Calculated properties

With r²SCAN+rVV10, we obtain for Ag2PtI6 in P-31m a volume of 34.5 A^3/atom.
Calculations on Cu8RhZn6 in R-3, #148 with r2SCAN yield a calculated band gap of 0.00 eV.
Calculations on VNi in Pmma with r2SCAN yield a volume of 11.8 A^3/atom.
With r2SCAN, we obtain for BaPdSi in P2_13, #198 a reflection dip wavelength λ_dip of 740 nm and a R at the reflectance dip of 41 %.
With r2SCAN, we obtain for BiCaPt4 in F-43m, #216 an enthalpy of formation of -0.56 eV atom⁻¹.
Calculations on Br8Fe2KRb in P-1, #2 with r²SCAN+U+rVV10 yield a density of states effective mass for electrons of 10 m0, a Nc at room temperature of 8.4e+20 per cm³, an E(next same-spin CB) − E(lowest CB) of 0.00 eV, a mh* of 4.6 m0, an effective hole mass for density of states calculations of 5.4 m0 and an effective density of states for holes at room temperature of 3.2e+20 per cm³.
Calculations on Ca10Bi3Sb3 in P-62m with r²SCAN+rVV10 yield a plasma frequency ωp of 0.68 eV, an rms electron group velocity at EF of 2.24 ×10⁵ m/s, an interconnect figure of merit ρλ of 265 ×10⁻¹⁶ Ω m², a lowest plasma frequency ωp of 0.43 eV, a highest plasma frequency ωp in any direction of 1.01 eV and a resistivity × MFP along the best axis of 129 ×10⁻¹⁶ Ω m².
Calculations on Cs2F2S2U in C2/m, #12 with r²SCAN+rVV10 yield a nearest-neighbour U–F distance of 2.17 Å, a nearest-neighbour U–S distance of 2.73 Å and a nearest-neighbour Cs–F distance of 2.94 Å.
With r2SCAN, we obtain for B6Mg2Ru in Pbam, #55 a mean Bader atomic volume of magnesium of 5.0 Å^3, a mean Bader atomic volume of ruthenium of 15.0 Å^3 and a mean Bader atomic volume of boron of 9.8 Å^3.
With r²SCAN+rVV10, we obtain for Au2BiCaSb in P2_1/m, #11 a density of states at the Fermi level with spin-orbit coupling of 0.18 per eV per atom.
Calculations on Co4LaSn12 in Im-3, #204 with r2SCAN yield a mean Bader atomic volume of lanthanum of 23.9 Å^3, a mean Bader atomic volume of cobalt of 15.3 Å^3 and a mean Bader atomic volume of tin of 25.3 Å^3.
With r2SCAN, we obtain for the 99Ru Mössbauer spectrum of Al2RhRu in P4/mmm, #123 an isomer shift (IS) at the Ru site relative to Ru metal of -0.45 mm/s, a Mössbauer quadrupole coupling of ruthenium of -0.45 mm/s, a ruthenium electric field gradient (Vzz) of -5.85 ×10²¹ V/m² and a η of the EFG at Ru of 0.00.
With r2SCAN, we obtain for AuCu3Zn2 in C2/c, #15 a volume of 13.4 A^3/atom.
Calculations on Al9BaPt2 in I4_1/amd, #141 with r2SCAN yield an unscreened Drude ħω_p of 3.33 eV, a lowest principal unscreened plasma frequency of 2.37 eV, a position of the lowest plasmon resonance of 15.53 eV, a −ε1/ε2 at 633 nm of 0.19, a solar absorptance αs (opaque) of 34 % and a daylight transmission at 10 nm thickness of 17 %.
Calculations on EuOsP2Ru in I-4m2, #119 with r2SCAN yield a Re εr at 633 nm wavelength of 5.0 and an imaginary relative permittivity (2nk) at 633 nm of 13.
With r²SCAN shifted to the HSE06 gap, we obtain for FrLi3S2 in C2/m, #12 a nb(589 nm) of 2.00, a n(589 nm) nearly ⊥ bc of 2.01 and a principal index of refraction at λ = 589 nm with vibration direction 8° from c of 2.04.